Simulation summary

At the optB86b-vdW on r2SCAN geometries level, substitutional Nb on the Zr site (NbZr) in zirconium diboride [P6/mmm] (Δμ$_i$ ≤ 0 and vacancy E$_f$ ≥ 0 as the only bounds on the rich limits, no limits from other compounds) (remark: not checked against measurements; may not be converged with the cell's size) shows a solution energy of Nb under Zr-rich conditions, relative to bulk Nb of 0.89 eV and a solution energy of Nb under B-rich conditions, relative to bulk Nb of -2.27 eV. At the r2SCAN+rVV10 on rescaled r2SCAN geometries level, interstitial P in RuO2 [P42/mnm] (most stable site, P next to 3 O, host Ru displaced off the lattice sites, P taken from PH3 with release of H2) (remark: not checked against measurements; run without spin, though r2SCAN would give the crystal moments) shows a heat of solution without zero-point correction of -0.23 eV and a ZPE-corrected solution energy (ZPE from r2SCAN) of -0.35 eV. At the PBEsol on r2SCAN geometries level, Ir on C's site in WC [P-6m2] (rich limits set by the pure elements or spontaneous vacancies, ignoring other compounds) (remark: not checked against measurements) shows a solution energy of Ir under W-rich conditions, relative to bulk Ir of 7.69 eV and a solution energy of Ir under C-rich conditions, relative to bulk Ir of 8.18 eV. At the DD-PBE0 on r2SCAN geometries level, an extra Y atom in porous organosilicate glass (SiCOH) with two methyl groups to three Si (defect charge +2, E$_F$ at mid-gap, mean over cells (lowest-energy site in each)) (remark: not checked against measurements; the glass is a bond-switching model) shows a solution energy with a gas-phase Y atom as reference of -4.52 eV. According to r2SCAN, V on Al's site in AuAl2 [Fm-3m] (rich limits set by the pure elements or spontaneous vacancies, ignoring other compounds) (remark: not checked against measurements) has a solution energy of V under Au-rich conditions, relative to bulk V of 0.64 eV and a solution energy of V under Al-rich conditions, relative to bulk V of 1.36 eV. According to RPBE on r2SCAN geometries, K on Cu's site in CuAl2 [I4/mcm] (remark: not checked against measurements) has a dissolution energy of K with elemental bulk K and Cu as reference states of 5.09 eV. At the RPBE on r2SCAN geometries level, interstitial Be in Ti2AlC [P63/mmc] (remark: not checked against measurements) shows a dissolution energy of Be, referenced to bulk Be of 0.38 eV. At the r2SCAN level, Br at a vacancy trap on the Ti sublattice of titanium trialuminide [I4/mmm] (Br with 3 Ti and 9 Al neighbors, one Al leaving its site to form the antisite Al_Ti, incl. vacancy formation, μ_Br from Br$_2$(g), μ_Ti from pure Ti) (remark: not checked against measurements) shows a heat of solution without zero-point correction of 3.84 eV and a ZPE-corrected solution energy of 3.86 eV. At the r2SCAN level, substitutional vanadium on the Mo site in dimolybdenum nitride [I4$_1$/amd] (remark: not checked against measurements; the host's order may not be its lowest; the perfect host can distort, which makes this less sure; the ideal crystal is unstable in this method) shows a dissolution energy of V with elemental bulk V and Mo as reference states of -1.18 eV. At the r2SCAN level, substitutional Zn on the Ta site (ZnTa) in tantalum nitride [P$\bar{6}$2m] (lowest-energy inequivalent site, rich limits bounded by the elemental phases or spontaneous vacancy formation, competing compounds not considered) (remark: not checked against measurements; may not be converged with the cell's size) shows a solution energy of Zn under Ta-rich conditions, relative to bulk Zn of 3.14 eV and a solution energy of Zn under N-rich conditions, relative to bulk Zn of 0.44 eV. According to r2SCAN, interstitial Re in amorphous Ta$_{40}$W$_{35}$Si$_{25}$ (seeded in the largest open-volume sites and relaxed, site-averaged) (remark: not checked against measurements; a learned potential made the glass; the glass settled further at some sites) has an E$_{sol}$ (ref. bulk Re) of 0.75 eV. At the PBEsol on r2SCAN geometries level, substitutional Pt on the Si site (PtSi) in titanium monosilicide [Pnma] (remark: not checked against measurements) shows a dissolution energy of Pt with elemental bulk Pt and Si as reference states of 0.67 eV.